DFT results

hexagonal AlB2(0001) on tetragonal Zr3GeO8(001) by r2SCAN+rVV10 with HSE06 band edges (remark: this method failed a lab check: a barrier's change between two metals on one substrate) -> φ_Bn 1.23 eV, φ_Bp 4.49 eV